{"compound": "reaction Rh(MeCp)(chd)* → Rh(chd)* + (MeCp)* on Rh(111) precovered with 1.3 (MeCp) per nm²", "system": "1.57 nm² cell, chd: 1,3-cyclohexadiene", "method": "optB88-vdW//rev-vdW-DF2", "remark": "the same calculation in rev-vdW-DF2 missed its lab check on clean surfaces' barriers; the clean surface's value is doubtful; the saddle is mainly another motion than the bond's breaking", "transition-state energy relative to that on the clean surface, both referenced to the gas phase [eV]": 0.54}
{"compound": "reaction Ru(cymene)(tmm)* + O* → Ru(cyclo[C(C(CH3)2)CHCHC(CH3)CHCH])(tmm)* + OH* on Ru(0001) precovered with 7.5 O per nm²", "system": "1.59 nm² cell, cymene: p-cymene, tmm: trimethylenemethane", "method": "rev-vdW-DF2", "remark": "this method missed its lab check on clean surfaces' barriers; the clean surface's cell may differ in width; the clean surface's value is doubtful", "transition-state energy relative to that on the clean surface, both referenced to the gas phase [eV]": 0.86}
{"compound": "reaction Ir(C2H4)2(acac)* → Ir(C2H4)2* + acac* on Ir(111) precovered with 5.6 CO per nm²", "system": "1.61 nm² cell, acac: acetylacetonate", "method": "optB88-vdW//rev-vdW-DF2", "remark": "the same calculation in rev-vdW-DF2 missed its lab check on clean surfaces' barriers; DFT didn't follow the whole path; it binds differently on the clean surface", "transition-state energy relative to that on the clean surface, both referenced to the gas phase [eV]": 1.01}
{"compound": "reaction MoCp(CO)2(NO)* → Mo(CO)2(NO)* + (Cp)* on Mo(321) precovered with 10.8 NH per nm²", "system": "periodic surface cell of 1.67 square nanometres", "method": "optB88-vdW//rev-vdW-DF2", "remark": "the same calculation in rev-vdW-DF2 missed its lab check on clean surfaces' barriers; the barrier may be far too high, as the path may not begin at the reactant's lowest pose; only an estimate, as no saddle converged; it binds differently on the clean surface; the clean surface's value is doubtful", "transition-state energy relative to that on the clean surface, both referenced to the gas phase [eV]": 5.21}
{"compound": "the reaction Ru(dmbd)(CO)3* → Ru(CH3C(CH2)C(CH2)CH2)(CO)3* + H* on Al-terminated RuAl(100) precovered with 1.9 CH3CH(CH2)CH3 per nm²", "system": "1.61 nm² cell, dmbd: 2,3-dimethylbutadiene", "method": "rev-vdW-DF2", "remark": "this method missed its lab check on clean surfaces' barriers; DFT didn't follow the whole path; it binds differently on the clean surface", "transition-state energy relative to that on the clean surface, both referenced to the gas phase [eV]": 0.32}
{"compound": "step SiH₄* + Cl* → SiH₃* + HCl* on Si-terminated TaSi₂(10-12) at a pre-existing Cl coverage of 9.2 per nm²", "system": "periodic surface cell of 1.53 square nanometres", "method": "r2SCAN+rVV10//rev-vdW-DF2", "remark": "the same calculation in rev-vdW-DF2 missed its lab check on clean surfaces' barriers; the layer has a lower arrangement that the search missed; the barrier may be too high, as the path starts above the reactants' lowest state; the surface itself rearranges; the layer rearranges into a higher form than its reference, and a lower one may exist; may include a further rebuilding of the surface; the layer is metastable; only an estimate, as no saddle converged; it binds differently on the clean surface; the clean surface's value is doubtful", "transition-state energy relative to that on the clean surface, both referenced to the gas phase [eV]": 3.86}
{"compound": "reaction Pt(CH3)2(CO)2* + H* → Pt(CH3)(CO)2* + CH4* on Si-terminated PtSi(011) (axes b < a < c) precovered with 2.5 H per nm²", "system": "periodic surface cell of 1.58 square nanometres", "method": "r2SCAN+rVV10//rev-vdW-DF2", "remark": "the same calculation in rev-vdW-DF2 missed its lab check on clean surfaces' barriers", "transition-state energy relative to that on the clean surface, both referenced to the gas phase [eV]": 0.05}
{"compound": "reaction Ni(iPr-dad)2* → Ni(CH3CH(CH3)NCHCHNC(CH3)CH3)(iPr-dad)* + H* on Ni/Si-terminated NiSi(111) precovered with 7.8 Ni per nm²", "system": "1.54 nm² cell, iPr-dad: 1,4-diisopropyl-1,4-diazabutadiene", "method": "RPBE//rev-vdW-DF2", "remark": "the barrier may be too high, as the path starts above the reactants' lowest state; it binds differently on the clean surface", "transition-state energy relative to that on the clean surface, both referenced to the gas phase [eV]": 0.24}
{"compound": "reaction TaBr* → Ta* + Br* on Al-terminated Al₃Ta(110) precovered with 2.9 I per nm²", "system": "periodic surface cell of 1.4 square nanometres", "method": "rev-vdW-DF2", "remark": "this method missed its lab check on clean surfaces' barriers", "transition-state energy relative to that on the clean surface, both referenced to the gas phase [eV]": -1.06}